* Si (space group Fd-3m), interstitial Cl at the perfect screw dislocation, Burgers vector 1/2⟨110⟩, line along ⟨110⟩, core structure: glide set, reconstructed with a double period, one defect per 15.4 Å of line: r2SCAN nearest-neighbor distance of Cl at the dislocation core, charge state +1 2.26 Å, Löwdin Q(Cl), core site, charge state +1 -0.06 e, distance from the dislocation core center to the most stable site, q = +1 0.0 Å, excess Voronoi cell volume in the defect-free core at its preferred segregation site (charge state +1) 4.7 %